DFT results

Al5Rh4Ta in P4/mmm; GGA-PBEsol; DOS near EF (about ±0.2 eV) 0.305 states/eV per atom
ZrTeSe2 in Pm; MS-B86bl; DOS near EF (about ±0.2 eV) 0.136 states/eV per atom
Pt4Hf3 in I4/mmm; rSCAN; DOS near EF (about ±0.2 eV) 0.560 states/eV per atom
Bi2SnZr6 in P-62m; LDA; DOS near EF (about ±0.2 eV) 0.467 states/eV per atom
CoRu3NbTa3 in Amm2, under +1.5% shear between [100] and [001]; AM05 (remark: doubtful: the average over energy may be far from the value at the Fermi level itself, and can even change the other way); DOS near EF (about ±0.2 eV) 0.890 states/eV per atom
TaHfSeTe3 in Pm; rVV10; DOS near EF (about ±0.2 eV) 0.502 states/eV per atom; GH 21.44 GPa; VRH Young's modulus 52.92 GPa; Hill-averaged Poisson ratio 0.234
CoLa2Ba in R-3m; vdW-DF-cx; DOS near EF (about ±0.2 eV) 0.916 states/eV per atom; mean Fermi velocity ⟨vF⟩ 3.187 10⁵ m/s
Pt5TiP in P4/mmm; LDA; DOS near EF (about ±0.2 eV) 0.623 states/eV per atom
Hf2AlC MAX phase in P63/mmc; r²SCAN; DOS near EF (about ±0.2 eV) 0.271 states/eV per atom; GH 115.0 GPa; VRH Young's modulus 272.7 GPa; single-crystal elastic constant C11 308.9 GPa; single-crystal elastic constant C12 65.97 GPa; single-crystal elastic constant C13 68.94 GPa
Cu4AgCo3 in Cm, under +3.38% shear between [100] and [010]; GGA-PBEsol; DOS near EF (about ±0.2 eV) 0.872 states/eV per atom; spin polarization near the Fermi level -58.08 %; maximum local spin moment 1.654 Bohr magnetons; E_strained − E_unstrained 1.878 meV per atom; τ 1.491 GPa
Ga2Ti in Cmmm, [010] axis strained uniaxially by -1.2%; r²SCAN; DOS near EF (about ±0.2 eV) 0.365 states/eV per atom; E_strained − E_unstrained 1.376 meV per atom; longitudinal stress in uniaxial tension (+) or compression (−) -2.060 GPa
cubic strontium ferrate(IV), +2% isotropic strain within the (001) plane; HLE17; DOS near EF (about ±0.2 eV) 0.234 states/eV per atom; spin polarization near the Fermi level -2.60 %; maximum local spin moment 3.458 Bohr magnetons; vs experimental value: unstrained SrFeO3 (perovskite, Pm-3m): ordered moment 2.7 μB (for Fe, 77 K, helical spin structure)
MoVZr3C5 in Cm; r2SCAN+SOC; DOS near EF (about ±0.2 eV) 0.329 states/eV per atom
HgFe4Ta in F-43m, constrained to the TaFe4Zn lattice; GGA-PBEsol; DOS near EF (about ±0.2 eV) 0.759 states/eV per atom; spin polarization near the Fermi level -13.77 %; GH 124.3 GPa; VRH Young's modulus 325.8 GPa; single-crystal elastic constant C11 436.4 GPa; single-crystal elastic constant C12 212.6 GPa
Nb2TaC2 in C2/c; r²SCAN; DOS near EF (about ±0.2 eV) 0.365 states/eV per atom; GH 139.2 GPa; VRH Young's modulus 350.9 GPa; Hill-averaged Poisson ratio 0.261; vL (polycrystal) 6.577 km/s; polycrystalline transverse sound velocity 3.741 km/s
MnRbS2 in I-4m2; LDA (remark: not the ground state); DOS near EF (about ±0.2 eV) 0.907 states/eV per atom; mean Fermi velocity ⟨vF⟩ 2.647 10⁵ m/s; maximum local spin moment 0.000 Bohr magnetons